Formula  Symmetry  Case  Method  Remark  Transition level above the valence band top at -2% biaxial strain in the (001) plane (+2/+1) [eV]
4H-SiC  P63mc  S on Si's site, in its lowest form at each charge  HSE06  the same atoms are lower as another defect; a charge isn't stable at this strain; not checked against measurements  2.290